Computed values

G0W0@r2SCAN run on HgGa2O4 [Fd-3m], start: r²SCAN finished: smallest direct quasiparticle gap from G0W0 on top of r2SCAN = 2.55 eV, G₀W₀/r²SCAN gap difference Eg(direct) − Eg(fundamental) = 0.03 eV